{"formula": "homogeneous gas-phase silylation step TiCl4 + SiH2Cl2 → Ti(SiHCl2)Cl3 + HCl", "xc": "ωB97X-D3(BJ)", "d(Ti-Cl) for the reacting bond of reactant 1 [angstrom]": 2.16, "Mayer bond order (MBO) of the reactive Ti–Cl bond in the first reactant": 1.20, "q(Ti) (Hirshfeld, reactant 1) [e]": 0.42, "bond distance d(H–Si) (reactant 2, reacting bond) [angstrom]": 1.47, "MBO(H–Si) for the reacting bond in the second reactant": 0.94}
{"formula": "unsupported 6-cation-layer HfO2 (001) slab cleaved from the antipolar Pbca phase", "case": "indices based on a 10.0 × 5.2 × 5.0 Å unit cell, +1.5% in-plane biaxial strain, no adsorbates", "xc": "r2SCAN+rVV10", "remark": "the same calculation in HSE06 missed its lab check; the k-mesh can miss a band edge", "mean bulk-based ionization potential (IP) of the top and bottom surfaces [eV]": 7.43}
{"formula": "gas-phase reaction Zr(NEt2)4 → ZrH(NEt2)3 + EtN=CHMe", "xc": "r2SCAN-D4//PBE0-D3(BJ)", "remark": "not checked against measurements; the saddle lies below the separated products", "single-step enthalpy barrier at 298 K [kJ/mol]": 155.2}
{"formula": "adsorbate-free (111) surface of CoSi2 with Si/Co/Si as its top three atomic layers", "case": "surface Co atom (bonded to 7 Si, and to Mo of the adsorbate; 0.2 Å below the adsorbate-free surface's top heavy atom) beside reacted MoF6 (split into F4Mo (on Co and Si) and 2 × F (on Si)), areal coverage of 0.91 per square nanometer", "xc": "r2SCAN+rVV10", "remark": "other products may be lower", "distance from Co to its nearest bonded Si neighbour [angstrom]": 2.16, "max. Co-Si bond distance [angstrom]": 2.70, "Co(surface)-Mo(adsorbate) bond distance [angstrom]": 2.23}
{"formula": "the reaction TiCl4* + AlH2* → AlH2Cl* + TiCl3* on Al-terminated Al3Ti(110)", "xc": "optB88-vdW//rev-vdW-DF2", "remark": "this method puts whole depositions too far uphill", "surface reaction energy ΔE, each adsorbate in its own cell [eV]": 0.10}
{"formula": "C36 NbZn2", "sg": "P63/mmc", "xc": "rev-vdW-DF2", "remark": "not checked against measurements", "Δ_fH at T = 298 K within the harmonic approximation [eV atom⁻¹]": -0.158}
{"formula": "CO adsorbed on Rh(211) precovered with 7.5 O per nm²", "case": "1.07 nm² cell", "xc": "rev-vdW-DF2", "net QTAIM charge on the adsorbate [e]": -0.16, "ΔWF on adsorption [eV]": 0.28, "wavenumber of the stiffest harmonic adsorbate mode [cm-1]": 1889}
{"formula": "surface reaction MoO(NH2)(OH)(ads) → MoO(NH2)(ads) + OH(ads) on Mo/N-terminated β-Mo2N(001)", "xc": "rev-vdW-DF2", "remark": "this method puts whole depositions too far uphill", "surface reaction energy ΔE, each adsorbate in its own cell [eV]": 0.05}
{"formula": "amorphous HfO2 layer between (001)-oriented TaN electrodes", "case": "Ta atom (bonded to 6 N at 2.16 to 2.37 Å; 4.4 Å into the electrode from the electrode's outer plane) in a stack", "xc": "r2SCAN ΔSCF", "remark": "atoms' shifts narrowly missed their lab check; one small model of the interface", "Ta 4f binding-energy shift from gaseous TaF5 (Fermi-level reference for the solid, vacuum-level reference for the gas) [eV]": -11.79, "shift in Ta 4f binding energy from its average over the electrode's interior tantalum atoms [eV]": -0.03}
{"formula": "an adatom of Fe on free-standing monolayer 2H-MoS2", "xc": "r2SCAN+rVV10", "remark": "such values missed their lab check", "trap level E_t − E_v (0/-1) [eV]": 2.11, "trap depth E_c − E_t (0/-1) [eV]": -0.34, "absolute (0/-1) transition level (vacuum level = 0) [eV]": -4.05}
{"formula": "AlI2 on the (321) surface of molybdenum", "xc": "r2SCAN+rVV10//rev-vdW-DF2", "remark": "the same calculation in rev-vdW-DF2 missed its lab check; a bond is so stretched that an adsorbate may be little more than its pieces; some starts fell apart, so it may be short-lived", "ΔE_f (vs. Al(s), HI(g), H2(g)) [eV]": -4.84}
{"formula": "non-crystalline Al2O3 with 7.2 surface OH groups per square nanometer", "case": "reaction [C2H3O2]* + Mo(CO)6 → [C2H3O2]Mo(CO)5* + CO at a full inhibitor layer of acetic acid (bound by AcOH + OH* → C2H3O2* + H2O; 5.4 per nm²), less one molecule per cell,, 1.11 nm² surface unit cell", "xc": "HSE06-D3(BJ)//r2SCAN+rVV10", "remark": "not checked against measurements; one patch of a glass that a learned potential made; the reference layer relaxed to a lower form; the slab has a lower form", "TS energy relative to separated reactants [eV]": 0.58, "E_TS − E_IS, with the adsorbed state as initial state (IS) [eV]": 1.32, "E(adsorbed products) − E(separated reactants) [eV]": 0.10, "reaction energy from the separated reactants to the separated products [eV]": 0.01}
{"formula": "gas-phase ligand exchange Ru(EtCp)(dmpd) + AlH3 → RuH(dmpd) + AlH2(EtCp)", "case": "dmpd: 2,4-dimethylpentadienyl", "xc": "ωB97M-V//ωB97X-D3(BJ)", "Eckart tunnelling correction κ for the highest-energy TS at 100 °C": 1, "Eckart tunnelling correction κ for the highest-energy TS at 200 °C": 1, "Eckart tunnelling correction κ for the highest-energy TS at 300 °C": 1, "Eckart tunnelling correction κ for the highest-energy TS at 400 °C": 1}
{"formula": "pristine TiN(100)", "case": "full inhibitor layer of hexamethyldisilazane (bound by SiMe3(NHSiMe3) → Si2C6H18N* + ½ H2), 1.78 nm² supercell, coverage of 1.7 molecules/nm²", "xc": "r2SCAN+rVV10", "remark": "its electronic state is in doubt", "mean N-Ti bond length to the surface [angstrom]": 2.08, "mean C-Ti bond length to the surface [angstrom]": 2.66, "average Bader partial charge of the largest surface-bound fragment of a molecule [e]": -0.71, "supercell dipole moment change from the uninhibited surface, positive when the positive end points to the vacuum [e Å]": -0.35}
{"formula": "gas-phase dissociative electron attachment e⁻ + EtSH → CH2SH + CH3⁻", "case": "parent molecule: ethanethiol", "xc": "r2SCAN-D4//ωB97X-D3(BJ)", "remark": "not checked against measurements", "thermodynamic threshold (T = 0 K) [eV]": 3.30}
{"formula": "amorphous In-Zn-O with In:Zn = 1:3", "case": "O atom (bonded to 4 Zn; 3.51 Å from the defect) at interstitial H (charge -1; as H on metal; nearest metals Zn at 1.7 Å, Zn at 1.7 Å, Zn at 2.6 Å, Zn at 2.6 Å and Zn at 2.7 Å)", "xc": "r2SCAN", "remark": "such values missed their lab check; a learned potential made the glass; usually not the lowest form at this charge", "¹⁷O C_Q [MHz]": -2.71, "electric field gradient asymmetry parameter": 0.74}
{"formula": "isolated neutral V–Zn diatomic system", "case": "zero of energy at infinitely separated atoms, lowest electronic state obtained", "xc": "scalar-relativistic Hartree-Fock", "remark": "not checked against measurements", "interatomic potential at 1.2 Å [eV]": 40.03, "interatomic potential at 1.3 Å [eV]": 27.29, "interatomic potential at 1.4 Å [eV]": 19.08, "interatomic potential at 1.5 Å [eV]": 13.66, "interatomic potential at 1.6 Å [eV]": 9.902, "interatomic potential at 1.8 Å [eV]": 5.146}
{"formula": "reaction Ru(PhEt)(chd)* → Ru(cyclo[C(CHCH3)CHCHCHCHCH])(chd)* + H* on Ru(10-11)", "case": "PhEt: ethylbenzene, chd: 1,3-cyclohexadiene", "xc": "RPBE//rev-vdW-DF2", "remark": "this method puts whole depositions too far uphill", "surface reaction energy ΔE, each adsorbate in its own cell [eV]": -2.03}
{"formula": "GaAs (F-43m) with 6.25% of the As atoms replaced by C (1.4×10²¹ cm⁻³)", "case": "non-SOC calculation, ordered array of neutral impurities, host at its undoped r2SCAN lattice constants", "xc": "TASK on r2SCAN geometries", "remark": "not checked against measurements", "CBM-referenced L-valley energy of the dopant-free host [eV]": 0.340, "change in L-valley energy upon doping, measured from the conduction band edge [eV]": 0.214}
{"formula": "atomic O adsorbed on the clean Cu2O(111) surface", "case": "surface concentration 0.81E14 cm-2", "xc": "RPBE-D3//r2SCAN+rVV10", "remark": "not checked against measurements; the gap nearly closes, so it's sensitive to the cell and method; the surface is metastable, as it has a lower form; a bond of the surface opens", "ΔE_ads (negative means binding) [eV]": -3.80, "adsorption energy referenced to half a gas-phase O2 molecule [eV]": -0.90}
{"formula": "non-crystalline SiO2 with 4.1 surface OH groups per square nanometer", "case": "reaction OH* + imidazole → N2C3H3* + H2O, 1.45 nm² surface unit cell, gas-phase pressure of 10 Pa", "xc": "transition-state theory on optB88-vdW//r2SCAN+rVV10", "remark": "r2SCAN+rVV10 missed its lab check on sticking probabilities; one patch of a glass that a learned potential made; the adsorbed and transition states count from slightly different forms of the surface; the reference surface relaxed to a lower form; the slab has a lower form", "Arrhenius activation energy of the reaction from the adsorbed state at 250 °C [eV]": 2.03, "log10 k_fwd (k_fwd in s⁻¹, adsorbed reactant) at 250 °C": -8.2}
{"formula": "the gas-phase dissociation HfH(NMe2)3⁻ → HfH(NMe2)2 + NMe2⁻", "xc": "ωB97M-V//ωB97X-D3(BJ)", "remark": "not checked against measurements; more diffuse functions might bind the anion more; the ion is at best metastable", "dissociation energy D_0 [eV]": 3.17}
{"formula": "isolated neutral Zn–Y diatomic system", "case": "zero of energy at infinitely separated atoms, lowest electronic state obtained", "xc": "scalar-relativistic Hartree-Fock", "remark": "not checked against measurements", "interatomic potential at 0.25 Å [eV]": 11828.3, "interatomic potential at 0.3 Å [eV]": 7597.6, "interatomic potential at 0.35 Å [eV]": 5092.8, "interatomic potential at 0.4 Å [eV]": 3561.2, "interatomic potential at 0.45 Å [eV]": 2535.6, "interatomic potential at 0.5 Å [eV]": 1854.8}
{"formula": "Si(100)-(2×1), with one H on each dimer atom", "case": "TiI4 adsorbed, 1.18 nm² cell, gas at 10 Pa", "xc": "transition-state theory on optB88-vdW//r2SCAN+rVV10", "remark": "not checked against measurements", "log10 of the fractional coverage of physisorbed or chemisorbed intact molecules in equilibrium with the gas at 250 °C, not counting reactions": -8.4}